Computed values

Ge(111) covered by 1 ML Br (one per top Ge atom), etch step (*Ge)3GeBr + HCl(g) → (*Ge)2GeBrCl + *GeH (HCl breaking the Ge-Ge back bond), 1.25 nm^2 surface supercell by HSE06-D3(BJ)//r2SCAN+rVV10 with a ωB97M-V cluster correction (remark: not checked against measurements) → adsorption energy before reaction (negative if bound) -0.18 eV, energy change from the separated reactants to the product 1.74 eV
fluorinated monoclinic HfO2(-111), with 18.3 F per nm², etch step HCl(g) → Cl (on 1 Hf) + H (on 1 O), with the surface's Hf-F and Hf-F formed, and O-Hf and Hf-F parted (HCl splitting its H-Cl bond, starting over Hf and O), 1.31 nm² cell by HSE06-D3(BJ)//r2SCAN+rVV10 (remark: not checked against measurements; the surface is metastable, as it has a lower form) → adsorption energy before reaction (negative if bound) -0.42 eV, energy change from the separated reactants to the product 0.60 eV